Computed values

r2SCAN with hybrid band edges gives gallium nitride covered by gallium tantalate (remark: a learned potential made the glass; this method failed a lab check: barrier for electrons) a conduction band discontinuity (GaTaO₄ relative to GaN) of 1.71 eV.
r2SCAN+rVV10 gives Hf₃Al₃C₅(0001) on top of yttrium orthosilicate (20-1) a shortest interatomic distance across the interface of 1.77 angstrom and an interface dipole potential step ΔV of 0.266 eV.
r2SCAN+rVV10 gives Fm-3m PbS(110) on I-42d ZnGeAs2(101) a work of separation of 0.658 J/m², a shortest interatomic distance across the interface of 2.29 angstrom and an interface dipole potential step ΔV of -0.460 eV.
r2SCAN+rVV10 predicts that silver(111) on top of hexagonal cadmium selenide (11-20), lattice match 3 has a shortest interatomic distance across the interface of 2.71 angstrom and an interface dipole potential step ΔV of -0.375 eV.
Experimentally, Cd on GaAs has a Schottky barrier for electrons of 0.82 eV (film, 1e+16 carriers per cm³, MOCVD-grown GaAs, metal deposited in UHV, I-V). r2SCAN with HSE06 band edges gives the gallium arsenide (001)–cadmium interface (remark: this method failed a lab check: a barrier's change between two contacts on one III–V crystal; this method failed a lab check: a barrier's change between two nitrides or other such compounds on Si or Ge) a Schottky barrier height for electrons of 1.00 eV and a Schottky barrier height for holes of 0.221 eV.
r2SCAN+rVV10 gives P41212 TeO2(110) on Pm-3m Ca3BiN(110) a work of separation of 2.15 J/m², a shortest interatomic distance across the interface of 1.96 angstrom and an interface dipole potential step ΔV of 1.98 eV.
r2SCAN+rVV10 gives InGaO₃(10-10) on top of red lead (110) a work of separation of 0.865 J/m², a shortest interatomic distance across the interface of 1.90 angstrom and an interface dipole potential step ΔV of 1.06 eV.
r2SCAN+rVV10 with HSE06 band edges gives the magnesium selenide (100)/cadmium germanium arsenide (100) interface a band offset VBM(MgSe) − VBM(CdGeAs₂) of -0.974 eV and a band offset CBM(MgSe) − CBM(CdGeAs₂) of 1.11 eV.